Computed values

[DFT (LDA)] Ca4AsS2Cl (space group I4/mmm): shear modulus (Hill average) = 38.88 GPa, Young's modulus (Hill average) = 94.65 GPa, elastic constant C11 = 137.1 GPa, elastic constant C12 = 19.29 GPa, elastic constant C13 = 19.35 GPa, elastic constant C33 = 113.5 GPa
[PET-OMAD-S (machine-learned potential)] AlGeS2 (space group R-3m): shear modulus (Hill average) = 53.91 GPa, Young's modulus (Hill average) = 128.9 GPa, elastic constant C11 = 128.7 GPa, elastic constant C12 = 34.06 GPa, elastic constant C13 = 24.27 GPa, elastic constant C33 = 227.9 GPa
[MACE-MPA-0 (machine-learned potential)] Ti3Co2Ga (space group P4/mmm, No. 123): shear modulus (Hill average) = 47.74 GPa, Young's modulus (Hill average) = 129.1 GPa, elastic constant C11 = 205.2 GPa, elastic constant C12 = 93.86 GPa, elastic constant C13 = 125.5 GPa, elastic constant C33 = 212.4 GPa
[PET-OMat-S (machine-learned potential)] In2BNSb2 (space group Cm, No. 8): shear modulus (Hill average) = 23.61 GPa, Young's modulus (Hill average) = 62.39 GPa, Poisson's ratio (Hill average) = 0.321, longitudinal speed of sound in a polycrystal = 3.825 km/s, transverse speed of sound in a polycrystal = 1.963 km/s, elastic Debye temperature = 231.9 K
[EAM (force field)] Ti5AlMo3Ni3 (space group Cmm2, No. 35): shear modulus (Hill average) = 53.17 GPa, Young's modulus (Hill average) = 140.2 GPa, highest zone-centre vibration of the computed cell = 281.4 cm⁻¹, Poisson's ratio (Hill average) = 0.319, longitudinal speed of sound in a polycrystal = 5.534 km/s, transverse speed of sound in a polycrystal = 2.856 km/s
[PET-OMAD-S (machine-learned potential)] Na2O (space group Fm-3m): shear modulus (Hill average) = 29.85 GPa, Young's modulus (Hill average) = 74.45 GPa, elastic constant C11 = 105.7 GPa, elastic constant C12 = 20.82 GPa, elastic constant C44 = 23.51 GPa, highest zone-centre vibration of the computed cell = 343.3 cm⁻¹
[PET-MAD-S 1.6 (machine-learned potential)] ordered Sn0.5Ge0.5C3 (space group P3m1, No. 156): shear modulus (Hill average) = 108.8 GPa, Young's modulus (Hill average) = 276.2 GPa, elastic constant C11 = 298.8 GPa, elastic constant C12 = 92.28 GPa, elastic constant C13 = 157.2 GPa, elastic constant C33 = 466.0 GPa
[PET-MAD-S 1.6 (machine-learned potential)] TiRhPdAg (space group Pmmm, No. 47): shear modulus (Hill average) = 76.12 GPa, Young's modulus (Hill average) = 198.6 GPa, Poisson's ratio (Hill average) = 0.305, longitudinal speed of sound in a polycrystal = 5.198 km/s, transverse speed of sound in a polycrystal = 2.756 km/s, elastic Debye temperature = 370.8 K
[DFT (LDA)] TlHI2 (space group C2/c, No. 15): shear modulus (Hill average) = 4.43 GPa, Young's modulus (Hill average) = 12.18 GPa, Poisson's ratio (Hill average) = 0.376
[PET-MAD-S 1.6 (machine-learned potential)] HfZrAs2S2 (space group Imm2, No. 44): shear modulus (Hill average) = 56.86 GPa, Young's modulus (Hill average) = 143.0 GPa, Poisson's ratio (Hill average) = 0.258, longitudinal speed of sound in a polycrystal = 5.009 km/s, transverse speed of sound in a polycrystal = 2.862 km/s, elastic Debye temperature = 353.1 K
[DFT-PBEsol] Al5P2AsSb2 (space group R3m, No. 160): shear modulus (Hill average) = 35.84 GPa, Young's modulus (Hill average) = 91.28 GPa, elastic constant C11 = 120.6 GPa, elastic constant C12 = 41.82 GPa, elastic constant C13 = 36.33 GPa
[DFT-PBEsol] LiNbF6 (space group Fm-3m, No. 225): shear modulus (Hill average) = 18.18 GPa, Young's modulus (Hill average) = 46.41 GPa, elastic constant C11 = 67.83 GPa, elastic constant C12 = 17.89 GPa, elastic constant C44 = 14.68 GPa
[MACE-MPA-0 (machine-learned potential)] MgLaPd2 (space group R-3m, No. 166): shear modulus (Hill average) = 27.12 GPa, Young's modulus (Hill average) = 71.96 GPa, elastic constant C11 = 107.1 GPa, elastic constant C12 = 46.76 GPa, elastic constant C13 = 54.73 GPa, elastic constant C33 = 95.88 GPa
[DFT-PBEsol] In6PAs5 (space group P3m1): shear modulus (Hill average) = 26.06 GPa, Young's modulus (Hill average) = 67.83 GPa, elastic constant C11 = 94.31 GPa, elastic constant C12 = 43.05 GPa, elastic constant C13 = 31.44 GPa, elastic constant C33 = 111.3 GPa
[SevenNet-0 (machine-learned potential)] AgInGe2O6 (space group R3, No. 146): shear modulus (Hill average) = 56.16 GPa, Young's modulus (Hill average) = 146.7 GPa, elastic constant C11 = 250.5 GPa, elastic constant C12 = 126.5 GPa, elastic constant C13 = 56.95 GPa, elastic constant C33 = 186.6 GPa
[SevenNet-l3i5 (machine-learned potential)] MgZrNi2 (space group P4/mmm, No. 123): shear modulus (Hill average) = 35.97 GPa, Young's modulus (Hill average) = 95.51 GPa, elastic constant C11 = 124.7 GPa, elastic constant C12 = 89.56 GPa, elastic constant C13 = 68.92 GPa, elastic constant C33 = 127.8 GPa
[PET-MAD-S 1.6 (machine-learned potential)] La3Ti3Al2C2 (space group Fmmm, No. 69): shear modulus (Hill average) = 41.91 GPa, Young's modulus (Hill average) = 106.6 GPa, highest zone-centre vibration of the computed cell = 513.9 cm⁻¹, Poisson's ratio (Hill average) = 0.272, longitudinal speed of sound in a polycrystal = 5.165 km/s, transverse speed of sound in a polycrystal = 2.891 km/s
[DFT-PBEsol] Sr2YNbO6 (space group C2/m): shear modulus (Hill average) = 67.77 GPa, Young's modulus (Hill average) = 176.2 GPa, Poisson's ratio (Hill average) = 0.300, longitudinal speed of sound in a polycrystal = 6.627 km/s, transverse speed of sound in a polycrystal = 3.542 km/s
[PET-OMAD-S (machine-learned potential)] YPt2Zn (space group I4/mmm): shear modulus (Hill average) = 37.29 GPa, Young's modulus (Hill average) = 102.9 GPa, elastic constant C11 = 160.9 GPa, elastic constant C12 = 133.5 GPa, elastic constant C13 = 124.8 GPa, elastic constant C33 = 197.7 GPa
[PET-OMAD-S (machine-learned potential)] In2Ga3P3As2 (space group R3m, No. 160): shear modulus (Hill average) = 33.60 GPa, Young's modulus (Hill average) = 86.12 GPa, elastic constant C11 = 115.5 GPa, elastic constant C12 = 42.88 GPa, elastic constant C13 = 35.26 GPa, elastic constant C33 = 134.6 GPa
[DFT-PBEsol] Sr2LuAsO6 (space group C2/m, No. 12): shear modulus (Hill average) = 54.43 GPa, Young's modulus (Hill average) = 146.6 GPa, Poisson's ratio (Hill average) = 0.346, longitudinal speed of sound in a polycrystal = 5.787 km/s, transverse speed of sound in a polycrystal = 2.805 km/s
[rVV10] Mo2O2Br7Cl (space group P1, No. 1): shear modulus (Hill average) = 10.71 GPa, Young's modulus (Hill average) = 27.32 GPa, highest zone-centre vibration of the computed cell = 901.5 cm⁻¹, energy of mixing from MoOCl4 and MoOBr4 in the I4 structure = 1.170 meV/atom, Poisson's ratio (Hill average) = 0.275
[MACE-MPA-0 (machine-learned potential)] NiCu2Al4 (space group I4/mmm, No. 139): shear modulus (Hill average) = 47.94 GPa, Young's modulus (Hill average) = 127.1 GPa, elastic constant C11 = 165.6 GPa, elastic constant C12 = 99.66 GPa, elastic constant C13 = 105.5 GPa, elastic constant C33 = 145.7 GPa
[PET-OMat-S (machine-learned potential)] MgIr3 (space group Imm2): shear modulus (Hill average) = 114.8 GPa, Young's modulus (Hill average) = 298.4 GPa, Poisson's ratio (Hill average) = 0.300, longitudinal speed of sound in a polycrystal = 4.865 km/s, transverse speed of sound in a polycrystal = 2.602 km/s, elastic Debye temperature = 353.1 K
[PET-MAD-S 1.6 (machine-learned potential)] LiAgSc2S4 (space group I-4, No. 82): shear modulus (Hill average) = 10.04 GPa, Young's modulus (Hill average) = 28.04 GPa, elastic constant C11 = 51.49 GPa, elastic constant C12 = 39.47 GPa, elastic constant C13 = 42.33 GPa, elastic constant C33 = 56.44 GPa
[PET-MAD-S 1.6+D3(BJ) (machine-learned potential)] FrScSe2 (space group R-3m, No. 166): shear modulus (Hill average) = 24.52 GPa, Young's modulus (Hill average) = 61.34 GPa, elastic constant C11 = 74.56 GPa, elastic constant C12 = 21.57 GPa, elastic constant C13 = 21.82 GPa, elastic constant C33 = 90.83 GPa
[DFT-PBEsol] In4GaAs2Bi3 (space group R3m, No. 160): shear modulus (Hill average) = 16.53 GPa, Young's modulus (Hill average) = 43.96 GPa, elastic constant C11 = 66.82 GPa, elastic constant C12 = 34.49 GPa, elastic constant C13 = 27.42 GPa, elastic constant C33 = 74.30 GPa
[PET-OMAD-S (machine-learned potential)] ordered Sc0.5In0.5N (space group Pmmn, No. 59): shear modulus (Hill average) = 106.1 GPa, Young's modulus (Hill average) = 265.4 GPa, Poisson's ratio (Hill average) = 0.250, longitudinal speed of sound in a polycrystal = 6.959 km/s, transverse speed of sound in a polycrystal = 4.017 km/s, elastic Debye temperature = 582.4 K
[PET-MAD-S 1.6 (machine-learned potential)] Zr5Al (space group Cmmm, No. 65): shear modulus (Hill average) = 27.07 GPa, Young's modulus (Hill average) = 73.35 GPa, highest zone-centre vibration of the computed cell = 236.6 cm⁻¹, Poisson's ratio (Hill average) = 0.355, longitudinal speed of sound in a polycrystal = 4.447 km/s, transverse speed of sound in a polycrystal = 2.110 km/s
[DFT-PBEsol] In2GaAl2Sb5 (space group R3m): shear modulus (Hill average) = 24.66 GPa, Young's modulus (Hill average) = 63.17 GPa, elastic constant C11 = 84.21 GPa, elastic constant C12 = 32.48 GPa, elastic constant C13 = 26.71 GPa, elastic constant C33 = 92.13 GPa
[DFT-PBEsol] BaIrSiO6 (space group P312, No. 149) (remark: doubtful): shear modulus (Hill average) = 39.37 GPa, Young's modulus (Hill average) = 105.7 GPa, elastic constant C11 = 224.1 GPa, elastic constant C12 = 124.8 GPa, elastic constant C13 = 61.00 GPa, elastic constant C33 = 131.1 GPa
[DFT-PBEsol] MgHfO3 (space group R3c, No. 161): shear modulus (Hill average) = 94.47 GPa, Young's modulus (Hill average) = 239.4 GPa, elastic constant C11 = 308.6 GPa, elastic constant C12 = 126.7 GPa, elastic constant C13 = 103.2 GPa